According to MS1, monoclinic Cd₃MgTe₃Se (space group Pm, #6) has a hole effective mass (harmonic mean over directions) of 0.305 m₀.